At the rev-vdW-DF2 level, the band of the antisymmetric C-H stretch of CH3 bonded to N (the higher in wavenumber of 2 such; 6 modes per cell) at the reacting site after the step O-H* + SiMe2(NMe2)2 → O-SiMe(NMe2)2* + CH4 on α-cristobalite SiO₂(101) surface with 4.9 single silanol groups per nm² (1.6 nm² cell) (remark: the product may have lower forms) shows a mean length of the stretching bonds of 1.102 Å. At the DFT (PBEsol) level, the band of the symmetric N-C stretch of CH3 bonded to N (mixed with the rock of CH3 bonded to N; 3 modes per cell) at the reacting site after the step N-H* + Hf(NMe2)4 → N-Hf(NMe2)3* + HNMe2 on β-Si₃N₄(0001) covered with NH₂ (6.0 nm⁻²) and NH (6.0 nm⁻²) (1.5 nm² cell) (remark: the product may have lower forms) shows a mean length of the stretching bonds of 1.445 Å. At the rev-vdW-DF2 level, the band of the antisymmetric Si-C stretch of C bonded to four Si (mixed with the motion of the slab's own bonds; twist of SiH2 bonded to C and Si; one mode per cell) at the reacting site after the step Si2H6(g) → Si2H5* + H* (at the two atoms of one dimer (bare Si and bare C)) on bare Si(001)-2×1 (2.4 nm² cell) (remark: the product may have lower forms) shows a mean length of the stretching bonds of 1.956 Å.